Calculated properties

hexagonal silicon carbide (space group P63mc, #186) (4H, tensile loading ∥ [2-1-10], uniaxial stress state) was studied in r²SCAN, where its lateral strain normal to both the tensile axis and [0001] at 30% elongation equals -7.2 %, its lateral strain normal to both the tensile axis and [0001] at 32.5% elongation equals -8.1 %, its lateral strain normal to both the tensile axis and [0001] at 35% elongation equals -9.0 % and its lateral strain normal to both the tensile axis and [0001] at 37.5% elongation equals -10.1 %.

Within rev-vdW-DF2//r2SCAN+rVV10, the removal of one surface atom as GeH2(g) on initially bare Ge(100), with buckled dimers (p(2×2)), after adsorbing 3.1 H per nm² (1.28 nm² cell) (remark: not checked against measurements; an upper bound) is found to have an E_removal (easiest site found, any ligands from the surface) of 4.07 eV.

Within PBE0-D3(BJ)//ωB97X-D3(BJ), the gas-phase dissociative electron attachment e⁻ + MoF2Cl3 → MoFCl3⁻ + F (remark: not checked against measurements) is found to have a thermochemical onset at 0 K of 0.88 eV.

Within r2SCAN+rVV10//rev-vdW-DF2, SiH2N(CH3)2 adsorbed on Si-terminated ZrSi2(021) (axes c < a < b) (remark: the same calculation in rev-vdW-DF2 missed its lab check) is found to have a ΔE_form (ref. CH4(g), NH3(g), SiH4(g), H2(g)) of 0.39 eV.

Within r2SCAN with semicore states, an O atom (bonded to 3 In and 1 Ga at 1.86 to 2.44 Å) in amorphous In-Ga-Zn-O (In:Ga:Zn = 2:1:1) (quenched structure 3, no defects) (remark: such values missed their lab check; a learned potential made the glass) is found to have a ¹⁷O quadrupole coupling constant (C_Q) of -2.17 MHz.

ZnO (wurtzite), Cd content 50% of cation sites (fully relaxed, one Zn24Cd24O48 SQS, uniform switching through the layered hexagonal (P6_3/mmc) structure) was studied in r²SCAN (remark: the same calculation in r2SCAN+rVV10 missed its lab check; real films switch at far lower fields), where its homogeneous-switching coercive field from the path's steepest slope, forward equals 11.5 MV/cm and its intrinsic coercive field from max. dE/dP along the path, backward switching equals 11.1 MV/cm.

A Ga atom (bonded to 4 O; 3.86 Å from the defect) at an O vacancy (charge +2; the missing O was bonded to 4 In; nearest metals In at 2.3 Å, In at 2.3 Å, In at 2.5 Å, In at 3.0 Å and In at 3.2 Å) in amorphous In-Ga oxide (In:Ga = 3:1) was studied in r²SCAN (remark: not checked against measurements; a learned potential made the glass; includes a lasting rearrangement of the glass; without the cell's charged background, about 0.2 eV higher per unit of positive charge; with the core hole its sign may differ), where its ΔEB(Ga 1s, initial state) with respect to the pristine-film Ga average equals -0.20 eV and its initial-state Ga 1s core-level binding energy shift relative to the same atom in the defect-free structure equals -0.11 eV.

A free-standing 0.46 nm diameter [100] nanowire of cubic tantalum (space group Im-3m, #229) (periodic cell containing 3 atoms) was studied in PBEsol on rescaled r2SCAN geometries (remark: functionals differ widely on its moments), where its highest atom-resolved magnetic moment equals 0.00 μ_B.

an isolated pair of neutral Cl atoms (lowest electronic state found, spin-unrestricted) was studied in scalar-relativistic CCSD(T) (remark: less sure, as one determinant describes the pair poorly; unlike r2SCAN's), where its net unpaired electron count at an internuclear distance of 0.15 Å equals 0.00, its net unpaired electron count at an internuclear distance of 0.2 Å equals 0.00, its net unpaired electron count at an internuclear distance of 0.25 Å equals 0.00 and its net unpaired electron count at an internuclear distance of 0.3 Å equals 0.00.

Within r2SCAN on r2SCAN+rVV10 geometries, an O atom (in ClMoO2; bonded to Mo) of the adsorbed product of the step MoO2Cl2 → MoO2Cl* + Cl* on Ru(0001)-p(2×2)-O (θ = 1/4, hcp sites) (surface coverage 0.99 nm⁻²) (remark: the product may have lower forms) is found to have a ground-state Bader charge of O of -0.79 e, a final-state partial charge on O from Bader analysis, including the charge of the core hole of -0.58 e and a gain in QTAIM electron population of the adsorbate due to the core hole (exaggerates the charge transfer) of 0.89.

Cl on Rh's site in RhAl (space group Pm-3m) was studied in PBEsol + defect scattering theory (remark: not checked against measurements), where its residual resistivity increase per at.% of defects, dilute limit equals 46.7 μΩ cm per at.%.

Within scalar-relativistic CCSD(T), an isolated neutral Y–Nb atom pair (lowest state found, E(AB) − E(A) − E(B)) (remark: not checked against measurements) is found to have an interaction energy ΔE_int at 1.5 Å of 18.86 eV, an interaction energy ΔE_int at 1.6 Å of 10.57 eV and an interaction energy ΔE_int at 2 Å of -0.912 eV.

Within r2SCAN-D4//PBE0-D3(BJ), the gas-phase reaction Al(CH3CH(CH2)CH3)2I → AlI + CH3CH(CH3)CH2CH2CH(CH3)CH3 (remark: not checked against measurements) is found to have a ΔH_rxn at 298 K of 112.0 kJ mol⁻¹.

GaN (wurtzite), Y content 16.7% of cation sites ((0001) film biaxially strained by +2%, one Ga40Y8N48 SQS, P reversal in 48 f.u., lowest path found, path unconstrained) was studied in LDA (remark: not checked against measurements), where its barrier height for polarization switching equals 81.3 meV per formula unit.

Within r2SCAN+rVV10//rev-vdW-DF2, γ′-Cu3Al is found to have a ΔHf(298 K), harmonic approximation of -0.202 eV atom⁻¹.

Within scalar-relativistic CCSD(T), an isolated neutral Kr–Tc atom pair (lowest electronic state found, head-on collision, vs. center-of-mass energy) (remark: not checked against measurements) is found to have a r_min(E = 3000 eV) of 0.462 Å.

Within ωB97M-V/C-PCM//B3LYP-D4, the reaction HF + SiH(NH2)2(SiH3) → SiHF(NH2)2 + SiH4 in aqueous solution (undissociated species, c = 1 mol/L, pure H2O as implicit solvent only) (remark: checked against only a few measurements) is found to have a free energy of reaction ΔGr (T = 25 °C) of -169.6 kJ mol⁻¹.

Within rev-vdW-DF2//r2SCAN+rVV10, TiI4 adsorbed on bare anatase TiO2(101) (coverage 0.86 per nm², intact) (remark: not checked against measurements) is found to have an energy of adsorption, negative when adsorption is favorable of -1.44 eV.

O vacancy in the vicinity of the a-InGaZnO4/a-SiO2 interface (2.2 Å into the amorphous InGaZnO4 from interface 2, total charge +1, reaction: H in the O vacancy → the vacancy + H on a nearby anion) was studied in HSE06 (remark: one path at one site in one model; the products have a lower arrangement; not checked against measurements), where its energy of the transition state relative to the final state equals 1.16 eV and its EFS − EIS equals 0.13 eV.

Within PBE0-D3(BJ)/SMD//B3LYP-D4, the aqueous cleavage of the Si-N bond of Si(NH2)3-NHSiF3 (a cluster model of silicon nitride) by HF (3 further explicit waters, etchant at 1 mol/L, associative path) (remark: this method missed its lab check) is found to have a relative Gibbs energy of TS4 (Si-N bond breaking, 25 °C, separated reactants set to zero) of 17.1 kJ mol⁻¹ and a G_rel of the product complex (25 °C, reference: infinitely separated reactants) of -66.3 kJ mol⁻¹.

Within PBEsol, a 3-atom Rh cluster on a free monolayer of MoS2, with one top S in 16 missing (unreacted with the surface) (remark: the same calculation in r2SCAN+rVV10 missed its lab check) is found to have an energy of the heaped or upright form less the flat-lying form of 2.25 eV.

Within r2SCAN+rVV10, the reaction BH3(g) → BH2* + H* (dissociative adsorption) at the two atoms of one dimer (bare Si and bare Si) on adsorbate-free 2×1-reconstructed Si(001) surface in a 4-dimer simulation cell (1.18 nm² slab cell) (remark: not checked against measurements) is found to have an E_ads before reaction (negative = bound) of -2.19 eV and an energy of reaction, from isolated reactants to product of -2.15 eV.

the reactant complex of the gas-phase reaction Al(CH3CH(CH3)O)(CH3)2 + Si(NH2)(OSiH3)3 → Al(CH3)2(NH2) + Si(OSiH3)3(OCH(CH3)2) (singlet; second reactant: a molecular model of an amino group on oxide; surface modeled: silicon oxynitride) was studied in r2SCAN-D4//ωB97X-D3(BJ) (remark: not checked against measurements), where its ΔH_298 with respect to the isolated reactants equals -110.3 kJ mol⁻¹.

A substitutional Ni atom (NiCu) in fcc copper was studied in PBEsol (remark: this method missed its lab check), where its one third of the trace of the isotropic elastic dipole tensor, Tr(P)/3 (positive if the defect expands the lattice) equals -1.3 eV.

Within harmonic transition-state theory on r2SCAN+rVV10//rev-vdW-DF2, dissociation of adsorbed HCN into CH* and N* on Si-terminated Mo3Si(110) (remark: the same calculation in rev-vdW-DF2 missed its lab check on barriers) is found to have a log10 of the rate constant of the forward reaction in s⁻¹ at 200 °C of 3.4, a log10 of the rate constant of the forward reaction in s⁻¹ at 300 °C of 5.1, a log10 of the rate constant of the forward reaction in s⁻¹ at 400 °C of 6.4, a log10 of the reverse rate constant in s⁻¹ at 300 °C, per site at unit coverages of 5.6 and a reactive sticking coefficient at 300 °C (log10) of 0.0.

rhombohedral lithium tantalate (space group R3c, #161) (LiNbO3-type, equibiaxial tensile strain in the (10-10) plane, relaxed along the plane normal) was studied in r²SCAN (remark: past the first instability in r2SCAN), where its lowest phonon frequency at 6% biaxial strain (small-supercell wavevectors, translational modes excluded, negative if imaginary) equals 2.03 THz and its lowest phonon frequency at 8% biaxial strain (small-supercell wavevectors, translational modes excluded, negative if imaginary) equals 2.02 THz.

Within ωB97X-D3(BJ), the GeH4 + H → GeH3 + H2 abstraction transition state in the gas phase (reaction path with spin multiplicity 2) is found to have a length of the Ge-H bond being cleaved of 1.59 Å, a Mayer bond order of the breaking Ge–H bond of 0.82, a r_H–H (bond being formed) of 1.36 Å and a Mayer bond index of the incipient H–H bond of 0.12.

The reaction Si-O + HBr → Si-Br + H-O of one molecule with one Si-O bond in Si27C18O45H54 supercell representing low-k OSG (SiCOH) with 2 terminal methyls per 3 Si (attack at the Si of one SiO3C1 unit, 1.63 Å bond picked for low saddle-point energy, leaving O shared by 2 Si with a bridging angle of 140°) was studied in r2SCAN+rVV10 (remark: this method missed its lab check on reaction energies; the glass is a bond-switching model), where its net reaction energy E_rxn (reference: molecule in vacuum and empty glass matrix, negative values favorable) equals -0.17 eV.

the aqueous equilibrium [Ru(H2O)6]³⁺ + C2H3O2⁻ ⇌ [Ru(C2H3O2)(H2O)5]²⁺ + H2O (ligand, in any protonation state: acetate) was studied in PBE0-D3(BJ)/SMD//B3LYP-D4 with 12 explicit outer waters (remark: the same calculation in ωB97M-V/SMD missed its lab check; the method's mean absolute error on like measurements is 2.2 log units; a structure keeps a stray imaginary mode), where its log₁₀ K_bind (25 °C) equals 5.4.

Within HSE06, a N–vacancy defect pair (NO–VO) in low quartz (silica) (lowest formation energy configuration for each q) (remark: energies and stresses disagree on it; not checked against measurements) is found to have a relaxation volume at charge -1, Fermi level at the top of the valence band of -3.0 Å³ and a defect relaxation volume in charge state -1 at EF = E_CBM of -19.9 Å³.

orthorhombic CaCd2 (space group Imma, #74) (relaxed using the r2SCAN functional, a the shortest axis and c the longest) was studied in HSE06, where its average carrier speed at the Fermi level equals 8.20 ×10⁵ m/s.

Within RPBE//rev-vdW-DF2, the reaction HiPr-amd* → iPr-amd* + H* on Ni/Si-terminated NiSi(111) (HiPr-amd: N,N'-diisopropylacetamidine, iPr-amd: N,N'-diisopropylacetamidinate) is found to have an Ea from the adsorbed reactant of 0.71 eV and a TS energy vs. gas-phase reactant of 0.46 eV.